We ran r²SCAN+rVV10 on a 2-atom Pd nanocluster on W(110) with O occupying threefold hollows in a (2×1) superstructure at 50% of a monolayer (lowest-energy structure found, unreacted with the surface) (remark: this method missed its lab check) and found that its energy per atom to break the cluster up completely into isolated adatoms on the surface is 0.07 eV, its energy to remove one atom from the cluster as an isolated adatom is 0.13 eV and its average energy per atom needed to remove all atoms of the cluster from the surface to vacuum as free atoms is 4.29 eV.